Simulation summary

Calculations on In4CdAs4S (R3m) with PBE yield a mass density of 5.170 g/cm³, an average distance from each atom to its closest neighbor of 2.634 Å, a unit cell dimension a of 4.350 Å, a length of lattice vector c of 53.13 Å and an average In-site bond length (4 nearest neighbors) of 2.662 Å. With PBEsol, we obtain for InGa3B2As6 (P3m1) a mass density of 5.400 g/cm³, an average distance from each atom to its closest neighbor of 2.283 Å, a unit cell dimension a of 3.822 Å, a length of lattice vector c of 19.32 Å and an average first-shell bond length around the As site of 2.344 Å. With r²SCAN, we obtain for Ti2GeO6 (C222) a mass density of 2.592 g/cm³, an average distance from each atom to its closest neighbor of 1.770 Å, a unit cell dimension a of 5.668 Å, a lattice constant b of 9.681 Å, a length of lattice vector c of 6.174 Å and an average Ti-site bond length (4 nearest neighbors) of 1.808 Å. Calculations on Li8S3O (Pm-3m) (+2.25% (001) biaxial strain) with PBE yield a mass density of 1.650 g/cm³, an average distance from each atom to its closest neighbor of 2.297 Å, a minimum first-shell distance around S of 2.443 Å, a first-shell S bond distance (max.) of 2.453 Å and a strain component in the direction normal to (001) of -0.751 %. With PBEsol, we obtain for YAl3 (Fm-3m) a mass density of 3.609 g/cm³, an average distance from each atom to its closest neighbor of 2.939 Å, a unit cell dimension a of 6.787 Å and an average Al-site bond length (8 nearest neighbors) of 2.939 Å. In experiments on YAl3 (phase not stated), the density is 3.613 g/cm³ (X-ray density). Calculations on Y2MnSe4 (Fd-3m) with PBE yield a mass density of 4.673 g/cm³, an average distance from each atom to its closest neighbor of 2.652 Å, a unit cell dimension a of 11.60 Å and an average Mn-site bond length (4 nearest neighbors) of 2.566 Å. Calculations on ScAlSi (P-6m2) with PBE yield a mass density of 3.096 g/cm³, an average distance from each atom to its closest neighbor of 2.585 Å, a unit cell dimension a of 4.119 Å, a length of lattice vector c of 3.650 Å and an average Al-site bond length (3 nearest neighbors) of 2.378 Å. With PBE, we obtain for IrNi3 (R-3m) a mass density of 12.58 g/cm³, an average distance from each atom to its closest neighbor of 2.520 Å, a unit cell dimension a of 2.615 Å, a length of lattice vector c of 24.64 Å and an average Ni-site bond length (12 nearest neighbors) of 2.572 Å. Calculations on InBAl2Sb4 (Pm) with LDA yield a mass density of 5.174 g/cm³, an average distance from each atom to its closest neighbor of 2.484 Å, a unit cell dimension a of 6.041 Å, a lattice constant b of 4.189 Å, a length of lattice vector c of 8.454 Å and an angle between the a and c axes of the conventional cell of 90.09 deg. Calculations on La2GaAlO6 (P4/mbm) with PBEsol yield a mass density of 6.968 g/cm³, an average distance from each atom to its closest neighbor of 2.027 Å, a unit cell dimension a of 5.388 Å and a length of lattice vector c of 7.726 Å. Calculations on WSe3 (P4/mbm) with PBEsol yield a mass density of 4.943 g/cm³, an average distance from each atom to its closest neighbor of 2.297 Å, a unit cell dimension a of 11.97 Å, a length of lattice vector c of 3.944 Å and an average first-shell bond length around the Se site of 2.843 Å. Calculations on Pb3Hf2NbO9 (P4/mmm) with r²SCAN yield a mass density of 9.760 g/cm³, an average distance from each atom to its closest neighbor of 2.202 Å, a unit cell dimension a of 4.100 Å, a length of lattice vector c of 12.30 Å and an average Nb-site bond length (6 nearest neighbors) of 2.032 Å. Calculations on AlB7P8 (Imm2) with PBE+D3(BJ) yield a mass density of 2.245 g/cm³, an average distance from each atom to its closest neighbor of 1.882 Å, a unit cell dimension a of 3.274 Å, a lattice constant b of 27.50 Å, a length of lattice vector c of 5.760 Å and an average first-shell bond length around the P site of 1.885 Å. With PBEsol, we obtain for CoRh2Ni3Al6 (Pmm2) a mass density of 6.833 g/cm³, an average distance from each atom to its closest neighbor of 2.495 Å, a unit cell dimension a of 2.869 Å, a lattice constant b of 5.741 Å, a length of lattice vector c of 8.892 Å and an average Co-site bond length (14 nearest neighbors) of 2.652 Å. With r²SCAN, we obtain for HfNb2TiC4 (R3m) a mass density of 8.471 g/cm³, an average distance from each atom to its closest neighbor of 2.232 Å, a unit cell dimension a of 3.173 Å, a length of lattice vector c of 31.03 Å and an average Ti-site bond length (6 nearest neighbors) of 2.211 Å. Calculations on Sr2MnVO6 (P4/mmm) with PBE yield a mass density of 5.446 g/cm³, an average distance from each atom to its closest neighbor of 2.070 Å, a unit cell dimension a of 3.880 Å, a length of lattice vector c of 7.638 Å and an average Sr-site bond length (12 nearest neighbors) of 2.730 Å. Calculations on rocksalt InN (ε_[001] = +0.75%, uniaxial) with r²SCAN yield a mass density of 8.419 g/cm³, an average distance from each atom to its closest neighbor of 2.326 Å, a minimum first-shell distance around N of 2.326 Å, a first-shell N bond distance (max.) of 2.349 Å and a mean transverse strain ε_trans of -0.229 %. Measurements on unstrained InN (hexagonal, P63mc) find a density of 6.88 g/cm³ (298 K). With PBEsol, we obtain for rocksalt PbTe a mass density of 8.316 g/cm³, an average distance from each atom to its closest neighbor of 3.221 Å, a unit cell dimension a of 6.443 Å and an average Pb-site bond length (6 nearest neighbors) of 3.221 Å. Measurements on PbTe (Fm-3m) find a density of 8.2 g/cm³ (rock salt, 300 K) and a = 6.44 Å (NaCl type (B1)). With PBE+D3(BJ), we obtain for PbZrN2 (P3m1) a mass density of 6.929 g/cm³, an average distance from each atom to its closest neighbor of 2.133 Å, a unit cell dimension a of 3.519 Å, a length of lattice vector c of 7.295 Å and an average Zr-site bond length (4 nearest neighbors) of 2.079 Å. With PBEsol, we obtain for TaNiH (Amm2) a mass density of 13.40 g/cm³, an average distance from each atom to its closest neighbor of 1.828 Å, a unit cell dimension a of 4.164 Å, a lattice constant b of 3.558 Å, a length of lattice vector c of 4.027 Å and an average Ni-site bond length (3 nearest neighbors) of 1.769 Å. Calculations on EuNi2GaSi (I4mm) with PBE yield a mass density of 7.296 g/cm³, an average distance from each atom to its closest neighbor of 2.491 Å, a unit cell dimension a of 4.094 Å, a length of lattice vector c of 9.970 Å and an average Eu-site bond length (22 nearest neighbors) of 3.409 Å. With PBE, we obtain for Ag2BiSb (P-6m2) a mass density of 8.954 g/cm³, an average distance from each atom to its closest neighbor of 2.883 Å, a unit cell dimension a of 4.539 Å, a length of lattice vector c of 5.679 Å and an average Ag-site bond length (8 nearest neighbors) of 2.945 Å. With PBE, we obtain for Zn (R-3m) a mass density of 6.964 g/cm³, an average distance from each atom to its closest neighbor of 2.657 Å, a unit cell dimension a of 4.274 Å, a length of lattice vector c of 2.957 Å and an average Zn-site bond length (6 nearest neighbors) of 2.657 Å. When Zn (P63/mmc) is measured, the density is 7.134 g/cm³ (near STP). Calculations on rocksalt TiN (Fm-3m) (ε_[001] = -2%, uniaxial) with PBE yield a mass density of 5.429 g/cm³, an average distance from each atom to its closest neighbor of 2.081 Å, a minimum first-shell distance around N of 2.081 Å, a first-shell N bond distance (max.) of 2.132 Å and a mean transverse strain ε_trans of 0.401 %. Measurements on unstrained TiN (face-centred cubic, Fm-3m) find a density of 5.4 g/cm³ (298 K).